Computed values

ωB97M-V with measured sublimation enthalpies and rev-vdW-DF2's formation energy of the solid run on reaction 6 Al(CH3CH(CH2)CH3)3(g) + 1/2 [ScI3]2(g) → Al3Sc(s) + 3 Al(CH3CH(CH2)CH3)2I(g) + 12 CH3C(CH2)CH3(g) + 6 H2(g) (remark: this method missed its lab check) finished: enthalpy of reaction at 298 K = 7.72 eV
optB88-vdW//rev-vdW-DF2 run on SiH₂Br₂ on the (110) surface of tungsten (remark: the same calculation in rev-vdW-DF2 missed its lab check on binding energies; some starts fell apart, so it may be short-lived) finished: ΔG_ads (harmonic approximation, 200 °C, 10 Pa) = -1.43 eV, ΔG_ads (harmonic approximation, 300 °C, 10 Pa) = -1.16 eV, ΔG_ads (harmonic approximation, 400 °C, 10 Pa) = -0.90 eV
r2SCAN on r2SCAN+rVV10 geometries run on bare (101̄0) face of AlN, surface Al atom (bonded to 3 N, and to Cl of the adsorbate; 0.1 Å above the adsorbate-free surface's top heavy atom) beside reacted SiCl4 (split into Cl3Si (on Al and N) and Cl (on Al)), surface coverage 1.08 nm⁻² (remark: other products may be lower) finished: initial-state Bader charge of Al (no core hole) = 2.41 e, atoms-in-molecules (AIM) charge on Al with the core vacancy present and its charge counted = 2.66 e
RPBE//r2SCAN+rVV10 run on otherwise H-passivated Si(001)-2×1 surface, reaction SiH2Cl2(g) → SiH2Cl* + Cl* (dissociative adsorption; SiH2Cl goes to the C atom and Cl to the Si atom) at the two atoms of one dimer (bare Si and bare C), 2.36 nm² supercell (remark: not checked against measurements) finished: E_ads before reaction (negative = bound) = 0.34 eV, E_rxn (product vs. separated reactants) = -1.35 eV
r2SCAN ΔSCF on r2SCAN+rVV10 geometries run on amorphous Si₃N₄ (NH₂: 4.3 nm⁻², NH: 4.3 nm⁻²), N atom (bonded to 3 H, and to Si of the surface; donating an H bond to N) of intact adsorbed NH3, surface coverage 0.86 nm⁻² (remark: not checked against measurements; one small patch, and a learned potential made the glass; the surface is metastable, as it has a lower form) finished: nitrogen 1s core-electron binding energy shift (ΔCEBE) from N bonded to 3 H in gaseous NH₃ = -0.90 eV, initial-state part of BE(N 1s) − BE(1s of N bonded to 3 H in NH₃ gas) = 1.22 eV, electronic relaxation part of the nitrogen 1s XPS shift, referenced to N attached to 3 H in NH₃ vapour = -2.12 eV
HSE run on monoclinic HfO2 (space group P21/c), Se on O's site, on the O site with 3 Hf neighbours at a mean 2.08 Å, net spin 1 μB at charge +1 and 0 μB at charge 0 (remark: it has rearranged away from the named sites; one charge is never the lowest (negative U); such values missed their lab check) finished: free-to-bound emission linewidth at 0 K (electron capture in charge state +1) = 0.55 eV
r2SCAN+rVV10//rev-vdW-DF2 run on solid Sn(C6H6NSe)(Me)2Cl (C6H6NSe has SMILES Cc1cccnc1[Se-]), crystalline molecular solid, P21/c symmetry, primitive-cell Z = 4 (remark: the same calculation in rev-vdW-DF2 missed its lab check on differences between like compounds) finished: static sublimation energy without vibrational contributions = 113.1 kJ mol⁻¹, sublimation enthalpy at 298 K from the static energy with a −2RT correction = 108.2 kJ mol⁻¹
r2SCAN+rVV10 run on unsupported (110) nanosheet comprising 6 cationic layers of t-Hf₀.₅Zr₀.₅O₂ (P42/nmc), indices based on a 3.6 × 3.6 × 5.2 Å unit cell, layered Hf/Zr ordering, 4 adsorbed H₂O per face, 26 Å² surface cell (remark: not checked against measurements) finished: avg. bond length (cation layer no. 1 from the surface, top/bottom avg.) = 2.194 Å, avg. bond length (cation layer no. 2 from the surface, top/bottom avg.) = 2.129 Å, avg. bond length (cation layer no. 3 from the surface, top/bottom avg.) = 2.155 Å
r2SCAN-D4/SMD//B3LYP-D4 with no outer waters run on aqueous conversion of [In(C2H3N3)(OH)(H2O)4]²⁺ (octahedral, singlet, ligand bound by 1 ring N, protonated at ring N) to [In(C2H2N3)(H2O)6]²⁺ (pentagonal bipyramidal, singlet, ligand bound by 1 ring N), balanced by liquid water; ligand, in any protonation state: 1,2,3-triazole (remark: not checked against measurements) finished: ΔG° at 25 °C = 22.3 kJ mol⁻¹
binary-encounter-Bethe (BEB) theory on Hartree-Fock orbitals with an ωB97M-V threshold run on gaseous Al(MeCp), name: (methylcyclopentadienyl)aluminium (remark: not checked against measurements) finished: total electron-impact ionization cross section at 8 eV = 0.0458 Å², total electron-impact ionization cross section at 10 eV = 1.17 Å², total electron-impact ionization cross section at 12 eV = 2.63 Å², total electron-impact ionization cross section at 15 eV = 4.46 Å², total electron-impact ionization cross section at 20 eV = 7.93 Å², total electron-impact ionization cross section at 30 eV = 12.7 Å²
optB88-vdW//r2SCAN+rVV10 run on pristine Mo(110), reaction [C4H9S]* + TaCl5 → Cl* + [C4H9S]TaCl4 at a full inhibitor layer of butanethiol (bound by BuSH → C4H9S* + ½ H2; 5.9 per nm²), surface cell area 1.54 nm² (remark: not checked against measurements) finished: adsorbed-product state energy with respect to the isolated reactants = 1.25 eV
LAK on r2SCAN geometries run on InGaZnO₄ (amorphous), Ga atom (bonded to 5 O; 2.56 Å from the defect) at interstitial H (charge +1; as a hydroxyl; nearest metals Ga at 2.6 Å, In at 2.6 Å, Zn at 2.6 Å, Zn at 2.9 Å and Ga at 3.2 Å) (remark: such values missed their lab check; a learned potential made the glass; includes a lasting rearrangement of the glass) finished: C_Q(⁷¹Ga) = -15.7 MHz